{"formula": "monoclinic HfO2", "sg": "P21/c", "case": "interstitial Ag, net spin 0 μB at charge +3 and 1 μB at charge +2", "xc": "DD-r2SCAN", "ΔQ in the one-dimensional configuration coordinate diagram (+3/+2) [amu^½ Å]": 2.06, "ΔR_max between charge states +3 and +2 [Å]": 0.12}
{"formula": "β-silicon nitride", "case": "vacant N site (Va(N)), 3-fold Si-coordinated N site, mean distance 1.73 Å, total magnetic moment 1 μB for q = +2 and 0 μB for q = +1", "xc": "DFT-HSE06", "remark": "one charge is never the lowest (negative U)", "ΔQ in the one-dimensional configuration coordinate diagram (+2/+1) [amu^½ Å]": 2.93, "ΔR_max between charge states +2 and +1 [Å]": 0.30}